Simulation summary

Experimentally, ZnGeN2 (Pna21) has a band gap of 3.2 eV. HSE06@PBE gives orthorhombic ZnGeN2 [Pna21] a computed minimum direct band gap of 3.251 eV.